Calculated properties

With r2SCAN+SOC, we obtain for Y4Ag2ZnAl (R-3m) (remark: doubtful: it includes the strain energy of another functional's geometry) a formation energy per atom of -0.38 eV per atom.

Calculations on TiNb5Ge2 (Amm2) with PBEsol yield a formation energy per atom of -0.30 eV per atom.

With SevenNet-0 (machine-learned potential), we obtain for RbVBr3 (P63/mmc) a formation energy per atom of -1.34 eV per atom.

With LDA, we obtain for NbNi5 (F-43m) a formation energy per atom of -0.23 eV per atom.

Calculations on PtSeTe (P21/m) with r2SCAN-L (remark: doubtful: it includes the strain energy of another functional's geometry) yield a formation energy per atom of -0.35 eV per atom.

With r2SCAN+D3(BJ)-ATM, we obtain for Na2LaSbTe4 (P2/m) a formation energy per atom of -1.09 eV per atom.

Calculations on Zr8CuNiGa2 (P422) with PBEsol yield a formation energy per atom of -0.35 eV per atom.

With HSE06, we obtain for CrMnRuAs (F-43m) (remark: doubtful: it includes the strain energy of another functional's geometry) a formation energy per atom of -0.23 eV per atom.

With r2SCAN, we obtain for Cu4Zn2SnGeSeS3Te4 (Cm) a formation energy per atom of -0.34 eV per atom.

Calculations on SrCa2Zn2 (I4/mmm) with HSE06 (remark: doubtful: it includes the strain energy of another functional's geometry) yield a formation energy per atom of -0.06 eV per atom.

With PBEsol, we obtain for SiGeC4N8 (P-43m) (remark: doubtful: two programs disagree under PBEsol) a formation energy per atom of -0.03 eV per atom.

Calculations on Ni8SiGe7 (R3) with OFR2 (remark: doubtful: it includes the strain energy of another functional's geometry) yield a formation energy per atom of -0.15 eV per atom.